gas-phase dissociative ionization e⁻ + Te(SiMe3)2 → Te(SiMe3) + SiMe3⁺ + 2 e⁻ by B2GP-PLYP-D3(BJ)//ωB97X-D3(BJ) (remark: not checked against measurements) => thermochemical threshold energy at 0 K 9.15 eV
EI fragmentation Ru(OH)3 + e⁻ → [OH]⁺ + Ru(OH)2 + 2e⁻ (gas phase) by r2SCAN-D4//ωB97X-D3(BJ) (remark: not checked against measurements) => thermochemical threshold energy at 0 K 16.19 eV